Calculated properties

compound	system	method	remark	result
Si(111) with adsorbed H covering the rest of the surface	gain peak (mostly the scissor of PH2 bonded to Si) in the infrared difference spectrum (after less before, reacting groups only, field normal to the surface, 20 cm-1 line width) of the step PH3(g) → PH2* + H* (at two neighbouring top atoms (bare Si and bare Si)), A_cell = 1.2 nm²	r²SCAN+rVV10	the product may have lower forms	harmonic frequency ω 1075 1/cm
NH2/NH-terminated β-Si3N4(0001) (6.0 NH2 nm⁻², 6.0 NH nm⁻²)	reaction N-H* + SiPh(OMe)3 → N-SiPh(OMe)2* + MeOH (first ligand exchange), lateral cell area of 1.50 nm²	r²SCAN+rVV10	-	Bader charge of the reacting N atom at the transition state -1.88 e; Bader charge of the reacting H atom at the transition state 0.54 e; Bader charge of the reacting Si atom at the transition state 3.18 e; Bader charge of the reacting O atom at the transition state -1.24 e